Computed values

crystal & space group & case & method & Seebeck coefficient α with DOS-proportional scattering at an n-type carrier density of 10²⁰ cm⁻³ and 900 K [uV/K] & Seebeck coefficient α at 900 K for 10²⁰ cm⁻³ hole doping with relaxation time τ ∝ 1/DOS [uV/K] \\
\hline
CdAlSbTe & R3m & temperature: 900, bands: hse06, doping: 20 & Boltzmann transport with scattering in proportion to the density of states (r2SCAN's bands fitted to HSE06's, with spin-orbit coupling) & 9 & 125 \\
ordered MgTe0.8S0.2 & No. 82 & temperature: 900, bands: hse06, doping: 20 & Boltzmann transport with scattering in proportion to the density of states (r2SCAN's bands fitted to HSE06's, with spin-orbit coupling) & -33 & 279 \\
PbSb2Te4 & No. 166 & temperature: 900, bands: hse06, doping: 20 & Boltzmann transport with scattering in proportion to the density of states (r2SCAN's bands fitted to HSE06's, with spin-orbit coupling) & -17 & 14 \\
ZnAlAsS & No. 160 & temperature: 900, bands: hse06, doping: 20 & Boltzmann transport with scattering in proportion to the density of states (r2SCAN's bands fitted to HSE06's, with spin-orbit coupling) & -28 & 152 \\